First-principles data

r2SCAN run on Ca6Si6O17(OH)2 in P-1, species: H2O finished: H2O release energy = 0.66 eV per molecule, mass of H2O liberated in step 1 per unit mass of starting material = 2.5 %